First-principles data

When Suzuki-type MgLi₆Br₈ (#225) is calculated with r²SCAN+rVV10, the shear modulus is 18 GPa and the Young's modulus is 44 GPa.